formula  symmetry  case  functional  remark  300 K lattice thermal conductivity k_⊥c [W m⁻¹ K⁻¹]  κ_L ∥ c at room temperature [W m⁻¹ K⁻¹]
4H-SiC  P63mc  Ga_C center, hexagonal C position in the 4H lattice, charge q = +1, 2 unpaired e⁻, free-carrier scattering omitted, defects at 1E20/cm3  r2SCAN + T-matrix and Boltzmann transport  this method missed its lab check on dopants that give free carriers; the defect's scattering is probably a little low; leaves out scattering by the defect's spin or reorientation  140  128